| Crystal | Space group | System | Method | Result |
|---|---|---|---|---|
| cubic RbBaHgBi(110) slab | F-43m | 8.9 Å thick film | MS-PBEl | electron affinity 2.28 eV |
| hexagonal BaAuGe | P6<sub>3</sub>/mmc | Rb on the Ba site (Rb<sub>Ba</sub>), Rb doping level: 25% | r2SCAN meta-GGA | N(E) within ~0.4 eV of E<sub>F</sub> 0.696 states/eV per atom |